Calculated properties

[rev-vdW-DF2] N2H4(ads) on NH-precovered Ru(0001) with a NH areal density of 9.8 × 10^14 cm⁻², slab area 1.02 × 10⁻¹⁴ cm² per cell (remark: the layer rearranges into a higher form than its reference, and a lower one may exist): adsorbate net charge from Bader charge analysis = 0.06 e, Δφ on adsorption = -0.23 eV, largest harmonic frequency of the adsorbed species = 3390 cm^-1
[rev-vdW-DF2//r²SCAN+rVV10] amorphous Si3N4 with 4.3 NH2 and 4.3 NH per 100 Å² of surface, inhibitor layer of 2,2,6,6-tetramethyl-3,5-heptanedione (enol) (bound by Hthd + NH2* → C11H19O2* + NH3), 1.16 nm² of surface per supercell (remark: r2SCAN+rVV10 missed its lab check on layers' densities and losses; one patch of a glass that a learned potential made; the slab has a lower form; this layer may not form): saturation coverage, until sites run out or further molecules gain over 0.6 eV less than the first = 1.7 molecules per nm²
[r²SCAN with semicore states] non-crystalline In–Ga–Zn oxide with [In]:[Ga]:[Zn] = 3:1:1, Ga atom (bonded to 5 O at 1.88 to 2.00 Å), no defects, quench #4 (remark: such values missed their lab check; a learned potential made the glass): ⁷¹Ga QCC (C_Q) = -11.4 MHz
[DFT-HSE06] an O vacancy near the interface of nitrided SiO2 on the polar faces of 4H-SiC, 4.6 Å into the amorphous SiO2 from interface 1, the Si face, (0001), of 4H-SiC against nitrided SiO2, at a site bonded to 2 Si (remark: one site in one model): total spin magnetic moment (q = -1) = 1 μ_B, shortest Si-Si distance across the vacancy in charge state -1 = 2.95 angstrom, largest atomic Hirshfeld spin population, on Si, charge state -1 = 0.35 μ_B
[LAK ΔSCF on r²SCAN geometries] InGaZnO4 quenched into the amorphous state at 270 K ps⁻¹, hydroxyl's O at interstitial H (charge +1) (remark: a learned potential made the glass; some sites include a lasting rearrangement of the glass): 1σ scatter in ΔE_B(O 1s) over 32 sites = 0.49 eV
[r²SCAN+rVV10 with HSE06 band edges] cubic In3AlAs4 (P-43m, cubic), Co_i defect, ordered structure, atoms exchanged with the bulk elements (remark: a lower state may be missing; not checked against measurements): ΔH_f (E_F = E_VBM + E_g/2) = 1.58 eV, energetically most favorable charge state, Fermi level halfway between VBM and CBM = 1 e
[transition-state theory on r²SCAN+rVV10] amorphous MoO3 with an OH density of 4.1 nm⁻², as a model of native Mo oxide, reaction O-H* + Hf(MeCp)2Me(OMe) → O-Hf(MeCp)2(OMe)* + CH4 (Hf(MeCp)2Me(OMe) = methoxo(methyl)bis(methylcyclopentadienyl)hafnium), 1.46 nm² supercell, gas pressure 10 Pa (remark: this method missed its lab check on sticking probabilities; a lower, reacted state exists; an electron probably moves on adsorption; an upper limit; from a constrained structure, not a true saddle; one patch of a glass that a learned potential made; with estimated vibrations): log10 of the pre-exponential factor for the reaction from the adsorbed state in s⁻¹ at 250 °C = 11.1, base-10 logarithm of the unimolecular rate constant from the adsorbed state in s⁻¹ at 250 °C = 4.2
[TASK] hexagonal LuNi4B (P6/mmm, hexagonal) (remark: not checked against measurements): (ρ₀λ)_a, constant mean free path = 22.5 ×10⁻¹⁶ Ω m², resistivity–mean free path product for transport along c, constant-λ approximation = 8.79 ×10⁻¹⁶ Ω m², ρλ averaged over directions at constant λ = 14.8 ×10⁻¹⁶ Ω m²
[r²SCAN+rVV10] C_1 on Ni(111) (remark: this method missed its lab check on barriers): minimum activation energy for surface diffusion by hopping = 0.358 eV
[r²SCAN + Boltzmann transport] L12 Al3Li(111) under a thin melt-quenched TiN layer, 43×10¹⁴ atoms/cm² in the layer, 2-sample average, 111 Å² lateral cell (remark: this method missed its lab check on pure metals; a learned potential made the layer; so thin a layer can crystallize, which makes the result depend on the cell): surface diffuseness 1 − p (0 = fully specular) = 0.898, thickness-normalized surface resistivity contribution, Δρ·t per surface, thick film = 13.01 μΩ cm nm
[r²SCAN+rVV10] Mo(110), with half a layer of O in threefold hollows (2×1), surface Mo atom (bonded to 2 O and 10 Mo, and to F of the adsorbate; 1.2 Å below the adsorbate-free surface's top heavy atom; one of 2 alike) beside reacted MoF6 (split into F4Mo (on Mo and O) and 2 × F (on Mo)), coverage 0.89 per nm² (remark: other products may be lower): shortest Mo–O bond length = 2.06 angstrom, maximum Mo–O bond length = 2.15 angstrom, shortest Mo–Mo bond length = 2.69 angstrom, longest Mo–Mo bond length = 3.24 angstrom, Mo–F(ads) bond length = 2.29 angstrom
[DFT-HSE06] Y occupying one Hf lattice site in an orthorhombic-phase Hf0.5Zr0.5O2 stack with TiN(111) top and bottom electrodes and excess O at an areal density of 5.6 nm⁻², 2.9 Å from the electrode's outer plane at interface 1, at a site bonded to 7 O, 6.3×10¹³ per cm² (remark: one site in one model; run without spin; only its sign was checked against measurements): ΔΦ_B,n (> 0 when the effective work function increases) = 0.15 eV
[RPBE on rescaled r²SCAN geometries] hexagonal MoP (P-6m2, hexagonal), freestanding 1.11-nm-thick (0001)-oriented thin film, 7-atomic-layer slab, Mo termination on both surfaces, ordered F overlayer adsorbed on the upper one at a coverage of 5.5 atoms/nm² (remark: this method missed its lab check on elements' work functions): (Φ_top + Φ_bottom)/2 = 4.19 eV
[r²SCAN+rVV10] H-covered (0001) surface of 4H-SiC, reaction AlCH3(g) + H* → AlH(CH3)* (insertion in a surface bond) at a surface Si atom, slab model with a 0.98 nm² lateral cell: transition-state interatomic distance of the Al–Si bond made in the reaction = 2.68 angstrom, transition-state interatomic distance of the Al–H bond made in the reaction = 1.89 angstrom, transition-state interatomic distance of the Si–H bond broken in the reaction = 1.60 angstrom, minimum possible magnitude of the imaginary frequency at the saddle point = 94 cm^-1
[optB88-vdW//rev-vdW-DF2] TaNI2(ads) → TaNI(ads) + I(ads) on ε-TaN(10-11) (N termination) (remark: the same calculation in rev-vdW-DF2 missed its lab check; an earlier saddle may be higher): activation barrier relative to the adsorbed reactant = 0.09 eV
[r²SCAN+rVV10//rev-vdW-DF2] cyclo-CH2CH2CHCHCH2CHCHCH_ads at the Rh(211) surface (remark: the same calculation in rev-vdW-DF2 missed its lab check; the slab's lower magnetic state isn't used): formation energy (reference species: CH4(g), H2(g)) = 6.23 eV
[r²SCAN+rVV10] HfCl4 adsorbed on AlN(0001), with three F for every four top Al atoms, coverage 1.00 per nm², intact (remark: the slab has an unscreened polarization field; a bond of the surface opens): min. d(Cl–Al), adsorbate Cl to surface Al = 2.30 angstrom, min. d(Hf–F), adsorbate Hf to surface F = 2.12 angstrom, largest Δd(Hf-Cl) on adsorption = 0.332 angstrom
[DFT-r2SCAN] F-doped amorphous In-Ga-O (one F_O, In:Ga = 2:1), O site originally coordinated by two Ga at 1.87 and 1.92 Å and one In at 2.24 Å (remark: a learned potential made the glass; not checked against measurements; one site in one model; may include the glass's own relaxation; in a larger cell the conduction band may take its electrons; includes a lasting rearrangement of the glass): (1+/1-) level's depth below the conduction band minimum = -0.94 eV
[DFT-PBEsol] tetragonal SrRh2Ge2 (I4/mmm, tetragonal), r2SCAN lattice parameters and atomic positions: ballistic conductance per unit area across the (001) plane = 0.410 ×10¹⁵ S/m², ballistic conductance per unit area across the (100) plane = 0.324 ×10¹⁵ S/m², ballistic conductance per unit area across the (110) plane = 0.325 ×10¹⁵ S/m², ballistic conductance per unit area across the (101) plane = 0.351 ×10¹⁵ S/m², ballistic conductance per unit area across the (111) plane = 0.333 ×10¹⁵ S/m²
[DFT-r2SCAN] amorphous indium zinc oxide with an atomic In:Zn ratio of 1:5, Zn atom (bonded to 4 O; 3.94 Å from the defect) at interstitial H (charge -1; as H on metal; nearest metals Zn at 1.6 Å, Zn at 1.7 Å, Zn at 2.7 Å, Zn at 2.8 Å and In at 2.8 Å) (remark: not checked against measurements; a learned potential made the glass; usually not the lowest form at this charge; without the cell's charged background, about 0.2 eV higher per unit of positive charge; with the core hole its sign may differ): initial-state Zn 1s core-level binding energy shift relative to the Zn average in the defect-free film = 0.54 eV, initial-state Zn 1s core-level shift (CLS) from the same atom's binding energy in the pristine structure = -0.06 eV
[ωB97M-V//ωB97X-D3(BJ)] dissociative ionization of gas-phase BH2I by electron impact to give BH2⁺ + I + 2e⁻ (remark: not checked against measurements): thermodynamic threshold energy at 0 K = 11.83 eV
[RPBE] Σ3 (11-1)/(-1-15)[1-10] ATGB in fcc Cu (remark: the same calculation in r2SCAN missed its lab check; a lower structure may exist): grain boundary formation energy = 0.582 J m⁻²
[DFT-HSE06] Bi on Ga's site in free-standing monolayer GaSe (remark: not checked against measurements): charge-neutral formation energy, solid Bi and solid Ga references = 2.32 eV
[CCSD(T)//ωB97X-D3(BJ)] SiHBr2 + Br⁺ + 2e⁻ channel in the electron ionization of gas-phase SiHBr3 (remark: not checked against measurements): thermodynamic threshold energy at 0 K = 15.53 eV
[scalar-relativistic r²SCAN] an isolated pair of neutral Ne and Ga atoms, lowest electronic state found, positive if the Ga end is positive: dipole moment at a separation of 2.8 Å = -0.31 D
[LAK on r²SCAN geometries] SnO2 (P42/mnm) with H on 1.56% of the O sites (8.6×10²⁰ cm⁻³), periodic array of neutral dopants, at the undoped r2SCAN lattice, no spin-orbit coupling (remark: the same calculation in HSE06 missed its lab check): calculated band gap change of the undoped host at the same electron concentration in a jellium background = -0.001 eV, optical bandgap increase of the undoped host with as many excess electrons in a homogeneous neutralizing background = 1.239 eV, optical effective mass of the undoped host with the same number of electrons added in a jellium background = 0.381 m₀, unscreened plasma frequency of the undoped host with the same number of electrons in a jellium background = 1.77 eV
[scalar-relativistic r²SCAN] isolated Bi⁰–Bi⁰ atom pair, lowest of the calculated electronic states: ε_HOMO(R = 1.6 Å) = -4.56 eV, ε_HOMO(R = 1.8 Å) = -5.05 eV, ε_HOMO(R = 2 Å) = -5.46 eV, ε_HOMO(R = 2.2 Å) = -5.79 eV, ε_HOMO(R = 2.4 Å) = -5.94 eV, ε_HOMO(R = 2.6 Å) = -5.70 eV
[DD-PBE0 on HSE06 geometries] diamond cubic Si (Fd-3m, cubic), Sn_Si-F_i complex, charge 0, spin 1/2, about Cs symmetry, nucleus: Si with 4 Si at 2.33 to 2.37 Å, 3.22 Å from the atom with the most spin, mean of 2 alike (remark: this charge is never the stable one; probably depends on the cell's size; the isotropic part lacks core polarization): ²⁹Si Fermi contact term = -26.0 MHz, b(²⁹Si) (A∥ = a + 2b) = 0.32 MHz
[DFT-r2SCAN] amorphous gallium zinc oxide with an atomic Ga:Zn ratio of 1:5, O atom (bonded to 3 Zn; 3.05 Å from the defect) at an O vacancy (charge 0; the missing O was bonded to 4 Zn; nearest metals Zn at 1.5 Å, Zn at 1.7 Å, Zn at 2.0 Å, Zn at 2.1 Å and Zn at 2.8 Å) (remark: not checked against measurements; a learned potential made the glass; with the core hole its sign may differ): initial-state O 1s core-level binding energy shift relative to the O average in the defect-free film = -0.19 eV, initial-state O 1s core-level shift (CLS) from the same atom's binding energy in the pristine structure = 0.03 eV
[r²SCAN+rVV10] HfO2:(Ga,Ta) in the polar Pca2₁ phase, on 12.5% and 12.5% of cation sites respectively, zero stress, single Hf24Ga4Ta4O64 SQS, single domain, axis 1 ∥ long axis, axis 3 ∥ P (fluorite reference) (remark: not checked against measurements): piezoelectric stress coefficient e31 = -3.34 C/m2, piezoelectric stress coefficient e32 = -2.02 C/m2, piezoelectric stress coefficient e15 = -0.54 C/m2, piezoelectric stress coefficient e24 = 0.74 C/m2
[HSE06 on r²SCAN+rVV10 geometries] Sc-doped layered hexagonal GaN (25% of cation sites, layers held flat), lattice-matched in plane to wurtzite (0001), biaxially strained by -2%, one SQS supercell (Ga36Sc12N48) (remark: not checked against measurements): total energy relative to the wurtzite-structure film = 507.6 meV per formula unit
[scalar-relativistic r²SCAN] isolated neutral Na–V diatomic system, lowest of the calculated electronic states: E(next) − E(lowest) for the electron configurations found at R = 1.6 Å = 0.61 eV, E(next) − E(lowest) for the electron configurations found at R = 1.8 Å = 0.10 eV, E(next) − E(lowest) for the electron configurations found at R = 2 Å = 0.14 eV, E(next) − E(lowest) for the electron configurations found at R = 2.2 Å = 0.21 eV, E(next) − E(lowest) for the electron configurations found at R = 2.4 Å = 0.21 eV, E(next) − E(lowest) for the electron configurations found at R = 2.6 Å = 0.18 eV